Simulation summary

monoclinic PbB2Se2S2 (No. 5)
functional: LDA
PbB2Se4–PbB2S4 mixing energy (I422 endmembers as reference): 4.448 meV/atom